First-principles data

| formula | symmetry | method | remark | result |
|---|---|---|---|---|
| Fm-3m Co2MnSi(110)/Fm-3m NaCl(110) | - | r²SCAN+rVV10 | - | shortest interatomic distance across the interface 2.53 Å; potential step due to the interface dipole 1.60 eV |
| Fm-3m ZrN(100)/P-3m1 HfS2(0001) contact | - | r²SCAN+rVV10 with HSE06 band edges | this method failed a lab check: a barrier's change between two metals on one substrate | electron barrier height 0.219 eV; hole barrier height 1.63 eV |
| La3MgN | Pm-3m | r²SCAN | - | crystal density 5.43 g cm⁻³; energy relative to competing phases -37 meV/atom; cohesive energy 4.37 eV atom⁻¹; N(E_F) 0.86 per eV per atom |
| P63/mmc Zr3Al3C5(0001) on P4/nmm SrHCl(001), fit 2 | - | r²SCAN+rVV10 with HSE06 band edges | this method failed a lab check: a barrier's change between two metals on one substrate | electron barrier height 0.925 eV; hole barrier height 4.12 eV |